Sn₃BrF₅ (P2₁/c); r2SCAN meta-GGA; static relative permittivity 26.9